Simulation summary

ReV11Si4 in I-42m, no. 121 was studied in r2SCAN meta-GGA, where its E_hull (compound itself excluded from the hull) equals 2 meV atom⁻¹ and its DOS(E_F) equals 1.17 per eV per atom. Within Boltzmann equation in PET-MAD, on a structure that the potential relaxed and DFT didn't, Mg2BaKSiAs in P4mm, no. 99 (temperature: 300) is found to have a mean lattice thermal conductivity κ_L at 300 K (BTE, machine learning potential) of 3.48 W m⁻¹ K⁻¹, a MLIP-BTE lattice thermal conductivity κ_L in the best-conducting direction at 300 K of 4.27 W m⁻¹ K⁻¹, a lattice contribution to the thermal conductivity at 300 K, minimized over direction (Boltzmann equation, ML interatomic potential) of 1.90 W m⁻¹ K⁻¹, a κ_L anisotropy (max/min) at 300 K from the phonon BTE with an ML potential of 2.25, an average isotopically pure lattice thermal conductivity at 300 K (BTE, machine-learning potential) of 3.52 W m⁻¹ K⁻¹ and a phonon ⟨Γ/ω⟩ at 300 K (MLIP, BTE) of 1.34 %.